{"formula": "Pt3Li", "sg": "Pm-3m, cubic", "xc": "GGA-PBE", "density [g/cm3]": 16.83, "E_hull (compound itself excluded from the hull) [meV/atom]": -48, "cohesive energy [eV/atom]": 4.98, "electronic density of states at the Fermi level N(E_F) [per eV per atom]": 0.57}
{"formula": "Hf2Se (dihafnium selenide)", "sg": "P-3m1, trigonal", "xc": "r2SCAN+rVV10", "density [g/cm3]": 11.63, "E_hull (compound itself excluded from the hull) [meV/atom]": 70, "cohesive energy [eV/atom]": 6.24, "electronic density of states at the Fermi level N(E_F) [per eV per atom]": 0.28}
{"formula": "Sn3NiK", "sg": "I4mm, tetragonal", "xc": "r2SCAN+rVV10", "density [g/cm3]": 6.14, "E_hull (compound itself excluded from the hull) [meV/atom]": 61, "cohesive energy [eV/atom]": 3.44, "electronic density of states at the Fermi level N(E_F) [per eV per atom]": 0.44}
{"formula": "Ga3CoTh", "sg": "I4mm, tetragonal", "xc": "DFT-LDA", "density [g/cm3]": 9.66, "electronic density of states at the Fermi level N(E_F) [per eV per atom]": 0.56}